formula & system & method & remark & atoms-in-molecules (AIM) charge on the Sn undergoing attack [e] & q$_{Bader}$(leaving O) [e] & QTAIM charge of the molecule's N atom [e] & transferred-H Bader charge [e] \\
\hline
glassy SnO$_{2}$ & reaction Sn-O + NH3 → Sn-NH2 + H-O of one molecule with one Sn-O bond, at the TS of a reactive Sn–O bond of 2.04 Å, one chosen for a low product, attacked Sn bound to 6 O, leaving O bound to 2 Sn, angle 141° to the bond & r2SCAN+rVV10 & a learned potential made the glass; other bonds change too & 2.52 & -1.29 & -1.43 & 0.63 \\